{"formula": "a-InGaZnO4", "case": "In atom (neighbours O at 2.05, 2.12, 2.23 and 2.29 Å; nearest metal Zn at 3.17 Å; 3.93 Å from the defect) at an O vacancy holding one H (charge 0; as H on metal; the missing O was bonded to 3 In; nearest metals In at 2.0 Å, In at 2.2 Å, In at 2.3 Å, Zn at 3.1 Å and In at 3.1 Å)", "xc": "LAK on r²SCAN geometries", "remark": "a learned potential made the glass; the structure isn't a minimum in HSE06; it may ionize in a larger cell; this form is never the stable one in HSE06", "integrated s spin density within the atom's PAW sphere [electrons]": 0.024, "atomic p spin population (PAW sphere) [electrons]": 0.021, "on-site d spin population (PAW sphere) [electrons]": 0.007}